Computed values

Compound & System & Theory & Remark & Result \\
\hline
CH$_2$CCHNH* on Al/Cu-terminated θ-CuAl$_2$(101) & - & rev-vdW-DF2 & this method missed its lab check & formation energy referenced to gas-phase CH$_4$, NH$_3$ and H$_2$ 3.09 eV \\
CH$_2$CHCH$_2$O on Ni(111) & - & optB88-vdW//rev-vdW-DF2 & the same calculation in rev-vdW-DF2 missed its lab check & formation energy referenced to gas-phase CH$_4$, H$_2$O and H$_2$ 2.62 eV \\
CC(C)O on Ir(100) & - & rev-vdW-DF2 & this method missed its lab check & formation energy referenced to gas-phase CH$_4$, H$_2$O and H$_2$ 4.51 eV \\
interstitial oxygen in amorphous gallium zinc oxide (Ga:Zn = 1:1) & mean over sites, Fermi level at the conduction band minimum, against ½O2 & r2SCAN meta-GGA & a learned potential made the glass; not checked against measurements, and a related check on crystals missed & E$_f$ (q = 0) 0.83 eV; E$_f$ (q = -2) -1.58 eV \\
cyclo[CCCCHCH] adsorbed on Ru(10-15) precovered with 8.9 O per nm² & 1.35 nm² cell & r2SCAN+rVV10//rev-vdW-DF2 & the same calculation in rev-vdW-DF2 missed its lab check on clean surfaces; the layer rearranges into a higher form than its reference, and a lower one may exist; the search may have missed a lower arrangement of the layer & formation energy (reference species: CH$_4$(g), H$_2$(g)) 7.63 eV; shift in adsorption energy vs. the clean surface (positive if weaker) 1.60 eV \\
c-C(CH$_2$CH$_3$)(Si)CHCHCHCH on CoSi$_2$(110) with mixed Co/Si termination & - & RPBE//rev-vdW-DF2 & the same calculation in rev-vdW-DF2 missed its lab check & formation energy referenced to gas-phase CH$_4$, SiH$_4$ and H$_2$ 7.86 eV \\
CH$_2$NC(CH$_3$)NCH on the mixed aluminum/ruthenium-terminated RuAl (110) surface & - & r2SCAN+rVV10//rev-vdW-DF2 & the same calculation in rev-vdW-DF2 missed its lab check; some starts fell apart, so it may be short-lived; the slab's lower magnetic state isn't used & formation energy referenced to gas-phase CH$_4$, NH$_3$ and H$_2$ 4.22 eV \\
single N$_2$ molecule in an interstitial position in amorphous 2:1 In-Ga oxide & at a site beside a void where it rests at charge 0 as an N2 molecule, with N bonded to In at 2.45 Å, and N bonded to no metal, Fermi level at the conduction band minimum, against N2 gas & HSE06 hybrid DFT & a learned potential made the glass; not checked against measurements; without dispersion; one site in one model & E$_f$ (q = 0) 1.04 eV \\